First-principles data

Compound, Symmetry, Case, Method, Result, observed
monoclinic Ga₅O₆N, "C2/m, monoclinic", -, DD-r2SCANH with spin-orbit coupling, DD-r2SCANH minimum direct gap minus fundamental gap 0.00 eV, -
PtIrO4, Cmmm, -, r²SCAN, V/N 11 Å3/atom, -
tetragonal magnesium gallium fluoride (Mg₂GaF₇), "P4₂/mnm, tetragonal", -, r²SCAN, shear modulus of elasticity 42 GPa; elastic modulus 107 GPa, -
tetragonal Ru₄ZnGa₂Sn intermetallic, "P4/mmm, tetragonal", -, r2SCAN+rVV10, calculated Eg 0.0 eV, -
tetragonal CsTa₁₄Nb₄W₄As₄, "P4/mmm, tetragonal", -, r²SCAN, ⟨γ⟩_Wulff 0.64 J m⁻²; Wulff area ratio A_{hkl}/A_total for the dominant form 77 %; flatness of the equilibrium crystal shape 6.75; elongation of the Wulff shape 1; formation energy of a 5-nanometer particle -0.086 eV atom⁻¹, -
MgAl2SiN4, Pmn21, -, r2SCAN+rVV10, calculated Eg 4.9 eV, -
Ca2Mg2Zn4As2Te3Se2, R3m, -, r2SCAN+rVV10, net spin moment 0.0 μ_B/atom, -
tetragonal lanthanum platinum germanide (LaPtGe), "I4₁md, tetragonal", (112)-oriented surface, GGA-PBEsol, surface energy γ 1.1 J m⁻², -
Y6Ni3Rh3Bi4Sb2, Pmm2, "(132) surface, no spin", r²SCAN, surface energy γ 1.1 J m⁻², -
Ir, P-3m1, -, r²SCAN, E_form 0.0 eV atom⁻¹, -
trigonal Ca₇Mg₂Sb₂Te₆, "P3̄m1, trigonal", -, r2SCAN+rVV10, net spin moment 0.0 μ_B/atom, -
rhombohedral AgAu₃Bi₂ intermetallic, "R3̄m, rhombohedral", -, r2SCAN+rVV10, E_form 0.0 eV atom⁻¹, -
V6Cd3C4, P-31m, -, r²SCAN, E_form -0.4 eV atom⁻¹, -
monoclinic hafnium titanate, "P2₁/c, monoclinic", -, r²SCAN, V/N 11 Å3/atom, -
monoclinic tungsten molybdenum gallium silicide (WMo₂GaSi₅), "C2, monoclinic", -, r²SCAN, shear modulus of elasticity 164 GPa; elastic modulus 392 GPa, -
trigonal Ca₃Mg₃In₃Si₃SbAs₂, "P31m, trigonal", -, r2SCANh, net spin moment 0.0 μ_B/atom, -
orthorhombic aluminum monoxycarbide, "Pna2₁, orthorhombic", (120)-oriented surface, r²SCAN, surface energy γ 1.9 J m⁻², -
tetragonal Zn₄Se₃Br₂, "I4̄m2, tetragonal", -, r2SCAN+rVV10, bulk modulus K 33 GPa, -
zinc silicate phase II, -, -, r2SCAN+rVV10, electron effective mass for density of states calculations 0.35 mₑ; hole DOS mass 15.07 mₑ; smallest splitting between the lowest and next conduction bands near the conduction band minimum 3.81 eV; lightest principal electron mass 0.35 mₑ; effective electron mass mn* in the direction of largest mass 0.38 mₑ; energy of the lowest opposite-spin conduction state above the conduction band minimum 0.00 eV, -
triclinic strontium iron chromium oxide (Sr₂FeCrO₈), "P1̄, triclinic", -, HSE, calculated min. direct gap 3.41 eV, -
monoclinic lead titanium oxide (PbTi₂O₆), "C2/m, monoclinic", (101̄)-oriented surface, r²SCAN, surface energy γ 0.8 J m⁻², -
tetragonal cerium thorium oxide (CeThO₄), "I4₁/amd, tetragonal", (112)-oriented surface, r2SCAN+rVV10, VBM depth below vacuum 6.3 eV, -
cubic cesium aluminate, "Fd3̄m, cubic", -, r²SCAN, bulk modulus K 102 GPa, -
rhombohedral NaZnInSeS₂, "R3m, rhombohedral", -, HISS, band gap calculated with HISS 2.77 eV; offset of the lowest direct gap above the band gap calculated with HISS 0.00 eV, -
monoclinic AgGaSi₃H₂Br₃, "C2/m, monoclinic", -, HSE, calculated Eg 2.2 eV, -
trigonal yttrium indium oxide (Y₂In₄O₉), "P3̄c1, trigonal", -, r²SCAN, V/N 14 Å3/atom, -
orthorhombic chromium molybdate, "Pbcn, orthorhombic", -, r²SCAN, V/N 16 Å3/atom, -
Sc₆Ni₁₆Si₇ G-phase, -, -, r²SCAN, volumetric mass density 6.38 g/cm³; E_compound − E_competing phases -51 meV atom⁻¹; atomization energy per atom 5.29 eV atom⁻¹; Fermi-level density of states 0.66 per eV per atom, -
tetragonal ThGeTe, "I4/mmm, tetragonal", -, r²SCAN, volumetric mass density 8.72 g/cm³; E_compound − E_competing phases 10 meV atom⁻¹; atomization energy per atom 5.16 eV atom⁻¹; Fermi-level density of states 0.20 per eV per atom, "ThGeTe (tetragonal): density 8.97 g/cm³ (powder, X-ray density)"
tetragonal LaTiClF₆, "P4/nmm, tetragonal", -, r²SCAN, calculated Eg 3.2 eV, -
cubic zirconium titanium nitride (Zr₂TiN₄), "Fd3̄m, cubic", -, r²SCAN, bulk modulus K 222 GPa, -
orthorhombic cadmium beryllium sulfide (CdBeS₂), "Pna2₁, orthorhombic", -, r²SCAN, volumetric mass density 4.03 g/cm³; E_compound − E_competing phases 31 meV atom⁻¹; atomization energy per atom 3.68 eV atom⁻¹, -